| Formula | Case | Method | Remark | Surface-normal component of the infrared intensity per cell [km/mol] |
|---|---|---|---|---|
| α-cristobalite SiO2(101) with 4.9 single silanols per nm² | band of the Si-O stretch of OH bonded to Hf and Si (mixed with the torsion of OH bonded to Si; 2 modes per cell) at the reacting site before the step Hf-O-H* + Hf(NMe2)4 → Hf-O-Hf(NMe2)3* + HNMe2 (earlier: HfCl4 binds at O-H and loses Cl as HCl, then H2O replaces the grafted group's Cl with OH, releasing HCl (three times)), 1.6 nm² cell | rev-vdW-DF2 | not checked against measurements | 41 |
| β-Si3N4(0001) with 6.0 NH2 and 6.0 NH per nm² | band of the skeletal bend at CH bonded to two C and Ru (mixed with the antisymmetric Ru-C stretch of CH bonded to two C and Ru; the higher in wavenumber of 2 such; one mode per cell) at the reacting site after the step Ru(chd)(CO)3 → Ru(chd)(CO)2* + CO (chd = 1,3-cyclohexadiene), 1.5 nm² cell | DFT-PBEsol | not checked against measurements; the product may have lower forms | 0.4 |
| clean Si(111)-2×2 with adatoms | band of the Si-B stretch of BH3 bonded to Si (one mode per cell) at the reacting site after the step B2H6(g) → BH3* + BH3(g) (at an adatom and the nearest rest atom (bare Si and bare Si)), 1.5 nm² cell | r²SCAN+rVV10 | not checked against measurements; the product may have lower forms | 2.5 |
| bare Mo(110) surface | band of the rock of CH3 bonded to C (mixed with the twist of CH2 bonded to C and three Mo; the lower in wavenumber of 2 such; one mode per cell) at the reacting site before the step Et* + H* → C2H6 (earlier: C2H6 dissociates at a bond to H), cell area 1.1 nm² | DFT-PBEsol | not checked against measurements | 0.0 |
| HfO2(-111) (monoclinic, hydroxylated, terminal OH 2.3/nm², bridging OH 2.3/nm²) | band of the Hf-O stretch of O bonded to two Hf and Ru (mixed with the antisymmetric Hf-O stretch of O bonded to three Hf and Ru; Ru-O stretch of O bonded to two Hf and Ru; the higher in wavenumber of 2 such; one mode per cell) at the reacting site after the step O-H* + RuCp2 → O-Ru(C5H5)* + CpH, cell area 1.3 nm² | DFT-PBEsol | not checked against measurements; the product may have lower forms; less sure, as it couples to atoms that were held | 3.6 |
| Ru(0001), with a quarter layer of O in hcp hollows (2×2) | band of the rock of CH3 bonded to Pt (mixed with the bend of CH bonded to two C and Pt; 5 modes per cell) at the reacting site after the step Pt(MeCp)Me3 → Pt(MeCp)Me2* + Me*, 1.0 nm² cell | rev-vdW-DF2 | not checked against measurements; the product may have lower forms | 4.5 |
| bare AlN(10-10) | band of the symmetric Si-C stretch of CH3 bonded to Si (mixed with the Al-N stretch of N bonded to three Al and Si; skeletal bend at Al bonded to four N; the higher in wavenumber of 2 such; one mode per cell) at the reacting site after the step SiMe3(NMe2) → SiMe3* + NMe2*, 0.9 nm² cell | DFT-PBEsol | not checked against measurements; the product may have lower forms; less sure, as it couples to atoms that were held | 0.0 |
| a-InGaZnO4 (6.9 OH/nm²) | band of the bend of OH bonded to Ga (one mode per cell) at the reacting site before the step O-H* + O-SiMe2(NMe2)* → (O)2SiMe2* + HNMe2 (earlier: SiMe2(NMe2)2 binds at O-H and loses NMe2 as HNMe2), cell area 1.2 nm² | r²SCAN+rVV10 | not checked against measurements; one small patch, and a learned potential made the glass | 12 |